DFT results

Task: estimate the HSE result for Li2SrAsH (Cmcm).
Answer: V/N 17.2 Å^3/atom

Q: What does r²SCAN give for neutral S on the Hf site (S_{Hf}) in a sheet of Hf2TiS6 (36-atom supercell)?
A: The computed largest eigenvalue gap in the neighborhood of the Fermi level is 1.304 eV and the computed energy gap between occupied and unoccupied states is 1.304 eV.

Q: What does PET-OMat-S (machine-learned potential) give for tetragonal FeRh5Pt4(101) (P4/mmm) (d_slab = 10.7 Å) (remark: not the ground state)?
A: The surface energy per unit area is 2.17 J m⁻².

Task: estimate the BLYP result for the (010) surface of GeSi5 (P2/c) (10.9 Å film, hydrogen-capped) (remark: doubtful: it includes the strain energy of another functional's geometry).
Answer: excess energy per unit surface area vs. the bulk and free H2 molecules 0.450 J m⁻²

Task: estimate the r²SCAN result for the (11-20) surface of YZrPSe (R3m) (7.5 Å film).
Answer: mean nearest-neighbour distance 2.591 angstrom, vertical distance between the film's topmost and bottommost nuclei 6.069 angstrom and minimum nearest-neighbour distance 2.451 angstrom

Q: What does r²SCAN give for Cl substituting for Se (Cl_{Se}) in tetragonal CaLa2Se4 (I-42d) (substitution level 1/16)?
A: The a is 9.013 angstrom, the c is 9.155 angstrom, the average distance from the dopant site to its 9 nearest neighbors is 3.348 angstrom and the relative variation of the volume per atom is -0.024 %.

Q: What does r²SCAN give for the (110) surface of Ta2Nb2Ru (I4/mmm) (9.0 Å film)?
A: The D(E) averaged from about 0.2 eV below to about 0.2 eV above E_F is 0.943 states/eV per atom.

Task: estimate the HISS result for a neutral Al-site vacancy (V_{Al}) in hexagonal TiCu3Al2 (P6_3/mmc) (48-atom supercell).
Answer: D(E) averaged from about 0.4 eV below to about 0.4 eV above E_F 0.362 states/eV per atom

Task: estimate the WC result for orthorhombic Sr3As2(100) (Immm) (d_slab = 13.7 Å).
Answer: computed bandgap 0.00 eV

Task: estimate the HSE result for a neutral Al-site vacancy (V_{Al}) (5-fold site) in orthorhombic Sr3Al11 (Immm) (42-atom simulation cell, Al-rich chemical potentials) (remark: doubtful: it includes the strain energy of another functional's geometry).
Answer: energy of formation 0.95 eV

Q: What does r²SCAN give for CaPdAuAl2 (Fmm2)?
A: The V/N is 19.6 Å^3/atom.

Q: What does DD-r2SCANH give for monoclinic AlSBr (C2/m)?
A: The computed largest eigenvalue gap in the neighborhood of the Fermi level is 5.604 eV and the computed energy gap between occupied and unoccupied states is 5.604 eV.

Q: What does r²SCAN give for neutral As on the B site (As_{B}) (site 2 of 2) in trigonal Ga4B2As5Sb (P3m1) (36-atom supercell)?
A: The average outward displacement of the defect's nearest neighbors is 0.312 angstrom and the largest atomic shift in the host crystal is 0.386 angstrom.

Q: What does r²SCAN give for As substituting for N (As_{N}) (site 2 of 2) in orthorhombic CaSiN2 (Pna2_1) (substitution level 1/16)?
A: The a is 5.546 angstrom, the cell length b is 7.188 angstrom, the c is 5.287 angstrom, the average distance from the dopant site to its 2 nearest neighbors is 2.280 angstrom and the relative variation of the volume per atom is 6.291 %.

Task: estimate the r²SCAN result for tetragonal Nb4RhPt3(110) (P4/mmm) (d_slab = 7.9 Å).
Answer: computed bandgap 0.00 eV

Task: estimate the PBEsol+U result for tetragonal BeZn4S5(100) (I-4m2) (d_slab = 5.6 Å) (remark: doubtful: it includes the strain energy of another functional's geometry).
Answer: surface energy per unit area 0.63 J m⁻²

Task: estimate the HSE result for trigonal Rh2Al3(0001) (P-3m1) (d_slab = 10.2 Å) (remark: doubtful: it includes the strain energy of another functional's geometry).
Answer: surface energy per unit area 1.59 J m⁻²

Task: estimate the GAM result for a neutral Mg-on-In antisite (site 2 of 2) in MgIn2SnO6 (R3) (40-atom cell).
Answer: total magnetic moment per cell 1 Bohr magnetons and largest on-site spin moment 0.086 Bohr magnetons

Task: estimate the BLYP result for a neutral O-site vacancy (V_{O}) (3-fold site) in rhombohedral La4Zr3O12 (R-3) (38-atom supercell).
Answer: computed largest eigenvalue gap in the neighborhood of the Fermi level 2.479 eV and computed energy gap between occupied and unoccupied states 0.563 eV

Task: estimate the HSE result for cubic Rh3Sn(111) (Pm-3m) (d_slab = 9.0 Å).
Answer: work function φ 4.68 eV

Q: What does HISS give for cubic Y6Al2C(111) (Fm-3m) (d_slab = 22.1 Å)?
A: The D(E) averaged from about 0.2 eV below to about 0.2 eV above E_F is 0.578 states/eV per atom.

Q: What does HSE give for the (010) surface of HfTi3Ga2 (Pmc21) (8.3 Å film)?
A: The work function φ is 4.31 eV.

Q: What does HISS+SOC give for tetragonal RuGeSi (P4/nmm)?
A: The D(E) averaged from about 0.2 eV below to about 0.2 eV above E_F is 0.143 states/eV per atom.

Q: What does GGA-PBEsol give for W substituting for Cu (W_{Cu}) in hexagonal Cu3Sn (P6_3/mmc) (substitution level 1/18) (remark: doubtful)?
A: The substitutional energy is 2.09 eV.

Task: estimate the GGA-PBEsol result for NpH2 (Fm-3m) (remark: not the ground state).
Answer: bulk modulus K 79 GPa

Q: What does rVV10 give for tetragonal Nb2Rh2InSb (I-42d) (remark: doubtful: the gap is so narrow that the bands may be inverted)?
A: The conduction-band effective mass is 0.19 m₀.

Task: estimate the rVV10 result for Pt substituting for Ir (Pt_{Ir}) (next to 12 Ir) in hexagonal RuIr3 (P-6m2) (substitution level 1/27) (remark: doubtful: it includes the strain energy of another functional's geometry).
Answer: substitutional energy 0.18 eV

Task: estimate the LDA result for the (100) surface of YScGa (Pnma) (7.6 Å film).
Answer: D(E) averaged from about 0.2 eV below to about 0.2 eV above E_F 1.037 states/eV per atom

Q: What does r²SCAN give for monoclinic Pb2HgO2Cl2(010) (C2/m) (d_slab = 3.9 Å)?
A: The computed minimum direct band gap is 3.450 eV.

Q: What does LDA give for the (100) surface of UCuAs2 (P4/nmm) (5.9 Å film)?
A: The D(E) averaged from about 0.2 eV below to about 0.2 eV above E_F is 2.077 states/eV per atom, the spin polarization P close to the Fermi level is 84.23 % and the largest on-site spin moment is 1.892 Bohr magnetons.

Task: estimate the GGA-PBEsol result for Cu substituting for Fe (Cu_{Fe}) (8-fold site) in tetragonal Fe6SnSi (P4/mmm) (substitution level 1/24).
Answer: D(E) averaged from about 0.4 eV below to about 0.4 eV above E_F 0.861 states/eV per atom, spin polarization P close to the Fermi level -21.08 %, total magnetic moment per cell 41.77 Bohr magnetons and largest on-site spin moment 2.668 Bohr magnetons

Q: What does HISS give for the (11-20) surface of InGa3P3As (R3m) (9.9 Å film)?
A: The computed minimum direct band gap is 2.131 eV.